DFT results

MACE-MPA-0 (machine-learned potential) predicts that Cs₃RbNa₂As₂ (No. 156) has a ΔHf of -0.33 eV atom⁻¹.
HSE06 predicts that LaCo₂AsN (No. 63) has a magnetic moment of 0.80 μB per atom.
PBEsol predicts that the AuGa(112̄0) surface (No. 194) (film thickness 9.6 Å) has an electronic DOS in a window of about ±0.2 eV centered on the Fermi energy of 0.416 states/eV per atom.
r²SCAN gives an yttrium atom occupying an indium lattice site (YIn) in L12 Pt₃In (No. 221) (dopant: Y, 25%) an electronic DOS in a window of about ±0.4 eV centered on the Fermi energy of 0.636 states/eV per atom.
r2SCAN+SOC gives Si substituting for C (4-fold site) in CaC2-III (C2/m) (1 in 48) (remark: doubtful: it includes the strain energy of another functional's geometry) a ΔE_sub of 2.55 eV.
PBEsol gives a (110)-oriented surface of CoB (cobalt monoboride) (No. 62) (film thickness 7.8 Å) a calculated VBM–CBM gap of 0.00 eV. Measurements on bulk CoB (Pnma) find a band gap of 0 eV (a metal, no gap).
r²SCAN gives a magnesium atom occupying a tantalum lattice site (MgTa) in TaCr₂ (No. 227) (site fraction 1/8) an electronic DOS in a window of about ±0.4 eV centered on the Fermi energy of 0.713 states/eV per atom.
PBEsol gives the La₃NTeSe(110) surface (No. 11) (film thickness 3.8 Å) a surface formation energy of 0.74 J m-2.